Computed values

## cubic diamond (C), Au_{C} center, spin magnetic moments of 1 and 2 μB in charge states +2 and +1, respectively
DD-r2SCAN results
remark: the spin is unsure; such barriers missed their lab check, and real ones can be far lower
ΔE_b for h⁺ capture (Marcus), initial charge state +1: 0.32 eV

## diamond cubic Si [#227], F_{i}–Pt_{Si} center, total spin moment of 0 μB in the +1 charge state and 1 μB in the 0 charge state, with a metastable structure in the 0 charge state
hybrid DFT (HSE06) results
remark: it has rearranged away from the named sites; such barriers missed their lab check, and real ones can be far lower
Marcus activation energy for electron capture by the defect in charge state +1: 0.11 eV
ΔE_b for h⁺ capture (Marcus), initial charge state 0: 1.88 eV

## α-Al2O3, Na_{Al} center, spin magnetic moments of 3 and 2 μB in charge states +1 and 0, respectively
DD-r2SCAN results
remark: the spin is unsure; such barriers missed their lab check, and real ones can be far lower
ΔE_b for h⁺ capture (Marcus), initial charge state 0: 0.01 eV

## 2H-AlN, K_{Al} center, spin magnetic moments of 0 and 1 μB in charge states 0 and -1, respectively
hybrid DFT (HSE06) results
remark: the spin is unsure; may be a broken-symmetry spin state; the carrier changes its orbital on the way; such barriers missed their lab check, and real ones can be far lower
ΔE_b for h⁺ capture (Marcus), initial charge state -1: 0.25 eV